crystal & symmetry & case & method & net magnetic moment [μB per atom] \\
\hline
Co4Ru & C2/m, no. 12 & - & DFT (PBEsol) & 0.99 \\
Eu4SeSTe2 & P4/mmm, no. 123 & 1/1 SL & LDA (VWN) & 3.48 \\